First-principles data

According to r2SCAN on an unrelaxed geometry taken from a crystal, gaseous Pd(C11H11N2)(acac) (C11H11N2 has SMILES Cc1cc(C)c(-c2ccccn2)[n-]1) (from the crystal structure (P21/c, Z = 8, primitive cell)) has a ΔE(S = 0 → S = 1) of 228 kJ/mol.